Calculations on trigonal Ac1 Ca1 Cl6 Tl1 (P-31c) with r2SCAN+rVV10 yield a shortest Ca–Cl bond length of 2.73 Å, a shortest Ac–Cl bond length of 2.89 Å and a shortest Tl–Cl bond length of 3.18 Å.

With r2SCAN, we obtain for orthorhombic Co2 In3 La7 (Cmmm) a mean Bader atomic volume of lanthanum of 26.8 Å³, a mean Bader atomic volume of cobalt of 20.1 Å³ and a mean Bader atomic volume of indium of 43.5 Å³.

With r2SCAN, we obtain for monoclinic La1 Si5 (C2/m) a La 5d partial density of states at the Fermi level per eV per La atom of 0.14, a La 4f partial density of states at the Fermi level per eV per La atom of 0.040 and a Si 3p partial density of states at the Fermi level per eV per Si atom of 0.059.

With r2SCAN+U+rVV10, we obtain for tetragonal Au1 Br6 Cs2 Mn1 (I4/mmm) a valence-band hole effective mass within the ab plane of 0.55 mₑ and a c-axis hole effective mass of 1.8 mₑ.

With r2SCAN, we obtain for orthorhombic ordered LaGe₀.₅Si₀.₅ (Amm2) a shear modulus μ of 40.5 GPa, a modulus of elasticity in tension of 101 GPa, a Poisson's ratio of 0.25, a density ρ of 5.96 g cm⁻³, a bulk modulus of elasticity of 64.8 GPa and a universal anisotropy index A^U of 0.62.

With r2SCAN+rVV10, we obtain for C4H2BrIN2 (Pnma) a ΔE_hull of 366 meV per atom, an atomization energy per atom of 4.63 eV atom⁻¹, a density ρ of 3.02 g cm⁻³ and a formation energy per atom including spin-orbit coupling of 0.173 eV atom⁻¹.

With r2SCAN+rVV10, we obtain for Ba6BiPo2I3 (C2/m) a theoretical band gap of 0.0 eV.

Calculations on hexagonal Al1 La3 S7 Zn1 (P6₃) with r2SCAN shifted to the HSE06 gap yield a refractive index n (λ → ∞) of 2.44, an ε∞ of 5.97, a refractive index n (λ = 589 nm) of 2.57, a Δn (long-wavelength limit) of 0.095, a birefringence at 589 nm of 0.111 and an Abbe number Vd of 15.

With r2SCAN, we obtain for Ta4MnSi (P4/mcc) an E_form of -0.3 eV atom⁻¹.

Calculations on Pd6PtCu5 (P2/m) with r2SCAN yield an electronic DOS at the Fermi energy of 0.66 per eV per atom.

With r2SCAN, we obtain for La3Pd2Sn3 (Cmcm) a C11 of 133 GPa, a C12 of 54.4 GPa, a C13 of 54.6 GPa, a C22 of 110 GPa, a C23 of 36.8 GPa and a C33 of 114 GPa.

With r2SCAN+rVV10, we obtain for monoclinic Br6 La2 Rb1 (C2/m) a shortest La–Br bond length of 3.02 Å and a shortest Rb–Br bond length of 3.43 Å.